[r2SCAN+rVV10] bare anatase TiO2(101), etch step *TiF + HF(g) → *TiF-F + H (on 1 O) (HF splitting its H-F bond; once the site has reacted with 1 HF), 1.16 nm² cell (remark: not checked against measurements): activation energy from the adsorbed state = 1.03 eV, ΔETS (relative to the separated reactants) = 0.20 eV, backward reaction barrier = 0.08 eV
[r2SCAN+rVV10] Si2N2O (amorphous), reaction Si-O + H2O → Si-OH + H-O of one molecule with one Si-O bond, at the bond with the lowest TS energy found (remark: barely checked against measurements; a learned potential made the glass; probably about 0.2 eV too low, to judge by coupled cluster on molecules; the attacked bond doesn't fully break): energy barrier relative to the most stable pre-reaction complex at the bond = 0.55 eV